{"formula": "In2Al4P5Sb", "sg": "P3m1, trigonal", "case": "+1.5% (10-10) biaxial strain", "xc": "PET-MAD-S 1.6 (machine-learned potential)", "elastic strain energy [meV/atom]": 4.497, "average of the two in-plane principal stresses (tension taken as positive) [GPa]": 1.986}
{"formula": "ZrVNi2Si4", "sg": "P4mm, tetragonal", "xc": "PET-OMat-S (machine-learned potential)", "ΔH_f [eV atom⁻¹]": -0.55}
{"formula": "ordered Zr0.25Hf0.75Si0.75Ge0.25", "sg": "Pm, monoclinic", "case": "at the lattice parameters of ZrTi3Si3Ge", "xc": "revTPSS", "DOS within ~0.2 eV of E_F [states/eV per atom]": 0.247}
{"formula": "Sn2Te2Se", "sg": "Cmc2_1, orthorhombic", "case": "-0.75% uniaxial strain parallel to [100]", "xc": "DFT-r2SCAN", "DOS within ~0.2 eV of E_F [states/eV per atom]": 0.472}